Crystal	Case	Functional	Remark	Base-10 logarithm of the uptake rate on Ru(0001) relative to InGaZnO$_4$ at 150 °C	Base-10 logarithm of the uptake rate on Ru(0001) relative to InGaZnO$_4$ at 250 °C	Base-10 logarithm of the uptake rate on Ru(0001) relative to InGaZnO$_4$ at 350 °C
Ru(0001) (clean) vs. a-InGaZnO$_4$ (6.9 OH nm⁻²)	initial uptake of bis(ethylcyclopentadienyl)ruthenium after the inhibitor (dimethylamino)trimethylsilane (100 Pa; a full layer wherever it stays), precursor pressure at the surface 10 Pa	transition-state theory on r2SCAN+rVV10 (no better than guessing on published processes)	this method missed its lab check on sticking probabilities; first steps on ideal surfaces, not a film's selectivity; one patch of a glass that a learned potential made; the slab has a lower form; this approach missed its lab check on selectivity; uptake on InGaZnO4 may be too low; uptake on Ru(0001) is rough	53.9	43.5	36.4